DFT results

Compound  System  Theory  Remark  Result
amorphous SiO2 with a surface OH density of 4.1 nm⁻²  reaction O-H* + Zr(NMe2)4 → O-Zr(NMe2)3* + HNMe2 (first ligand exchange), 1.45 nm² cell  r²SCAN+rVV10  one patch of a glass that a learned potential made; other bonds change too; the saddle covers only a later part of the step  TS bond length of the new H-N bond 1.02 angstrom; TS bond length of the new Zr-O bond 2.95 angstrom; TS bond length of the scissile O-H bond 2.41 angstrom; TS bond length of the scissile Zr-N bond 2.53 angstrom
β-Si3N4(0001) slab with 6.0 NH2 and 6.0 NH surface sites per nm²  reaction N-Zr(NMe2)3* + N2H4 → N-Zr(NMe2)2(NHNH2)* + HNMe2 (co-reactant's ligand exchange; following N-H* + Zr(NMe2)4 → N-Zr(NMe2)3* + HNMe2; the grafted Zr is bonded to one NH and one NH2 of the surface), 1.50 nm² cell  r²SCAN+rVV10  -  TS bond length of the new H-N bond 1.34 angstrom; TS bond length of the new Zr-N bond 2.40 angstrom; TS bond length of the scissile N-H bond 1.25 angstrom; TS bond length of the scissile Zr-N bond 2.40 angstrom; lower bound on the magnitude of the unstable-mode frequency at the transition state 1068 1/cm